Simulation summary

TASK run on an N vacancy near the interface of amorphous Al2O3 on amorphous Si3N4, 4.1 Å into the amorphous Si3N4 from interface 2, at a site bonded to 2 Si (remark: one site in one model; one charge is only metastable; the glass itself may hold the carrier; its rebonding leaves an atom further out short of a bond; not converged with the cell's size; the same calculation in HSE06 missed its lab check) finished: thermodynamic transition level ε(+3/+1) relative to the valence band maximum of amorphous Si3N4 = -0.18 eV
r2SCAN run on N vacancy near the interface of SiO2 on Si3N4 (model 2), 0.0 Å deep in a-Si3N4, measured from interface 1 (remark: one site in one model; a metastable level in HSE06; the glass itself may hold the carrier; the defect moves or rebonds away from this site; includes a wider rearrangement of the stack; its rebonding leaves an atom further out short of a bond; an unsure charge correction; the same calculation in HSE06 missed its lab check) finished: thermodynamic transition level ε(+3/+2) relative to the valence band maximum of amorphous Si3N4 = 0.11 eV